First-principles data

CaBa₂O₃ (space group P3̄m1) / derived from HSE06, and from the study of self-trapping (r2SCAN, with the carrier's self-interaction removed), with any spin-orbit correction / calculated separation of the self-trapped hole level from the CBM (any SOC correction included in the gap): 2.32 eV
GaBe₂CuS₄ (space group I4̄2m), Li_Be / r2SCAN, against HSE06's band edges / deepest defect level measured from the nearest band edge: 0.47 eV / dopant acceptor level above the VBM: 0.47 eV
Ag16Mg8ScGa7F56 (space group C2/m) / DFT-HSE06 / calculated energy gap including spin-orbit interaction: 3.77 eV
ThOs2Ge2 (space group I4/mmm), (105) surface / DFT-r2SCAN / vacuum work function: 3.9 eV
Ti₂PdPb₂₇O₃₃ (space group P1) / r2SCAN+rVV10 / mean atomic volume: 18 Å³ per atom
Nb₃Si₂ (space group P4/mbm) / r2SCAN+rVV10 / calculated energy gap: 0.0 eV
Ir₂Tb₂Ge (space group C2/c) / DFT-r2SCAN (remark: 4f moments left out) / net magnetization: 0.0 Bohr magnetons per atom
HfZr27Te26 (space group Amm2) / DFT-r2SCAN / mean atomic volume: 24 Å³ per atom
ZnSnF4 (space group Pnna) / r2SCAN+rVV10 / mean atomic volume: 14 Å³ per atom
AuMn₇N₂ (space group P4/mmm) / DFT-r2SCAN / net magnetization: 1.7 Bohr magnetons per atom
magnesium orthotellurate (space group R3̄) / DFT-r2SCAN / mean atomic volume: 11 Å³ per atom
In₅Pt₂Hf₄ (space group P2/m) / DFT-r2SCAN / net magnetization: 0.0 Bohr magnetons per atom